Computed values

compound, symmetry, method, remark, maximum zone-center phonon frequency (no LO-TO splitting) [cm^-1]
LiBa2RuO6, Fm-3m, DFT-PBEsol, without LO-TO splitting, 714
C5H4I2OS2, C2/c, SevenNet-0+D3(BJ) (machine-learned potential), without LO-TO splitting, 3101
AgCu5, P-3m1, EAM (force field), without LO-TO splitting, 261
Re3Si, Fm-3m, HISS, without LO-TO splitting, 255